Simulation summary

| compound | space group | method | remark | energy of mixing from Ba2ZrTiO6 and Sr2ZrTiO6 in the P4/mmm structure [meV/atom] |
|---|---|---|---|---|
| BaSrZrTiO6 | #47 | DFT (PBEsol) | doubtful: the cell and its end members may not have kept one structure | 1.917 |